Calculated properties

We ran DD-PBE0 on HSE06 geometries on the Sc$_{\mathrm{Al}}$–Ca$_{\mathrm{Al}}$ pair in 2H-aluminum nitride (charge state +1, S = 1, approximately Cs symmetry) and found that its sum of Al atomic spin populations is -0.01 electrons, its sum of Ca atomic spin populations is 0.10 electrons, its sum of N atomic spin populations is 1.91 electrons and its sum of Sc atomic spin populations is 0.00 electrons.
We ran HSE06 on the N$_{\mathrm{O}}$–Ge$_{\mathrm{Al}}$ pair in corundum (aluminium oxide) (spin-1/2 center with charge -1 and roughly C1 symmetry) (remark: this charge is never the stable one) and found that its sum of Al atomic spin populations is 0.02 electrons, its sum of Ge atomic spin populations is 0.43 electrons, its sum of N atomic spin populations is 0.10 electrons and its sum of O atomic spin populations is 0.45 electrons.